First-principles data

HgIn2NpCl6 in R3
functional: r2SCAN+rVV10
formation energy from the elements: -1.4 eV per atom